Computed values

At the r²SCAN level, W₃As₂O₁₂ in P31m shows a ΔEf of -1.99 eV atom⁻¹.